Formula & Space group & System & Theory & Remark & Result & experiment \\
\hline
Pd$_{10}$SeS & P$\bar{1}$ & - & PET-OMat-S (machine-learned potential) & doubtful: the cell and its end members may not have kept one structure & Pd$_5$Se–Pd$_5$S mixing energy (C2/m endmembers as reference) 1.202 meV/atom & - \\
GeS$_2$ & Fdd2 & - & r2SCAN & - & calculated largest eigenvalue gap in the neighborhood of the Fermi level 2.823 eV; calculated occupied-unoccupied gap 2.823 eV & GeS2 (phase not stated): band gap 3.4 eV \\
USbAsO$_6$ & Cm & two-dimensional (2D) nanosheet, layer count 1 & HSE06+D3(BJ) & - & calculated bandgap 3.76 eV & - \\
Sn3PtS5Se3 & P3m1 & In substituting for Sn (site 2 of 3), 1 in 9 & r2SCAN+D3(BJ) & - & calculated largest eigenvalue gap in the neighborhood of the Fermi level 0.706 eV; calculated occupied-unoccupied gap 0.000 eV & - \\
BaCuO$_2$(10$\bar{1}$0) surface & P3$_1$21 & 16.3 Å thin film & r2SCAN+rVV10 & - & mean density of states in a window of roughly ±0.2 eV centred on E$_F$ 0.467 states/eV per atom & - \\
VRh$_6$Ga & P4/mmm & Ni substituting for Rh (next to 8 Rh and 4 V), 1/24 substitution & MACE-MPA-0 (machine-learned potential) & - & substitution energy 0.05 eV & - \\
IrPS$_3$Se & P$\bar{1}$ & As substituting for Se, 1/6 substitution & r2SCAN+D3(BJ) & - & substitution energy 1.02 eV & - \\
cubic ZnO$_2$ & - & In substituting for Zn, 1/16 substitution & SevenNet-l3i5+D3(BJ) (machine-learned potential) & - & substitution energy 0.02 eV & - \\
Sr$_2$Sc$_2$O$_5$ & C2/m & neutral O self-interstitial, 36-atom host supercell, chemical potentials taken from the elemental phases & HSE06 & - & E$_{form}$ -0.12 eV & - \\
SnPS3 & P21/c & Te substituting for P, 1 in 8 & HSE06 & - & calculated largest eigenvalue gap in the neighborhood of the Fermi level 1.196 eV; calculated occupied-unoccupied gap 1.119 eV; total spin moment m$_s$ of the cell 1 μ_B; maximum atom-resolved spin moment 0.381 μ_B & - \\
Sr$_3$Rh$_2$Zn & R$\bar{3}$c & Ba substituting for Sr, 1/12 substitution & r2SCAN & - & cell parameter a 8.801 Å; unit-cell edge length c 14.94 Å; doped-site bond distance d$_{avg}$, averaged over the 6 nearest neighbours 3.223 Å; lattice volume change on a per-atom basis 0.845 % & - \\
L10 NiFe & P4/mmm & As substituting for Fe, 1 in 16 & PBEsol+DMFT & - & maximum dynamically screened moment of a d shell in the paramagnetic state 2.281 μ_B; largest unscreened (instantaneous) d-shell local moment 2.610 μ_B & - \\
Sr$_4$Bi$_2$O(100) surface & I4mm & 9.9 Å thin film & HSE06 & - & calculated minimum direct band gap 0.570 eV & - \\
YZr$_3$C$_2$S$_2$ & P3m1 & Si substituting for C (next to 6 Zr), 1/8 substitution & PBEsol & - & substitution energy 1.79 eV & - \\
wurtzite MgTe & - & Re substituting for Mg, 1/24 substitution & HSE06 & - & calculated largest eigenvalue gap in the neighborhood of the Fermi level 2.385 eV; calculated occupied-unoccupied gap 2.385 eV; total spin moment m$_s$ of the cell 5 μ_B; maximum atom-resolved spin moment 3.931 μ_B & undoped MgTe (β, wurtzite, P63mc): band gap 3.49 eV (direct) \\
Ba$_6$ZrO$_8$ & I4/mmm & K substituting for Ba, 1/12 substitution & r2SCAN & - & cell parameter a 7.619 Å; unit-cell edge length c 10.72 Å; doped-site bond distance d$_{avg}$, averaged over the 6 nearest neighbours 2.805 Å; lattice volume change on a per-atom basis -0.476 % & - \\
SiP & R3m & two-dimensional (2D) nanosheet, layer count 1 & HSE12 & - & effective mass of electrons 0.24 m₀ & - \\
Co3RuAg6Cu6 & Pm & - & HSE12 & - & calculated bandgap 0.00 eV & - \\
Sr$_2$Pt$_4$Ga$_3$Bi & C222 & neutral Sr vacancy, 30-atom host supercell, chemical potentials taken from the elemental phases & r2SCAN & - & E$_{form}$ 3.74 eV & - \\
Cd$_3$Zn$_2$S$_3$Te$_2$ & I$\bar{4}$m2 & - & LDA & doubtful: it includes the strain energy of another functional's geometry & formation energy per atom -0.55 eV per atom & - \\
Ba2AgZn4Al3 & P-4m2 & Pb substituting for Ag, 1 in 4 & PBEsol & - & substitution energy -0.28 eV & - \\
Ti6SnSb2 & P-62m & - & PBEsol & - & calculated bandgap 0.00 eV & - \\
Pd$_2$Ag$_7$ & P$\bar{6}$2m & neutral Ag vacancy (13-fold site), periodic cell with 27 atoms & mBEEF & doubtful & mean density of states in a window of roughly ±0.4 eV centred on E$_F$ 0.284 states/eV per atom & - \\
Ti$_2$Sn & P6$_3$/mmc & Sb substituting for Sn, 1/12 substitution & r2SCAN & - & cell parameter a 4.732 Å; unit-cell edge length c 5.613 Å; doped-site bond distance d$_{avg}$, averaged over the 11 nearest neighbours 2.922 Å; lattice volume change on a per-atom basis -0.042 % & - \\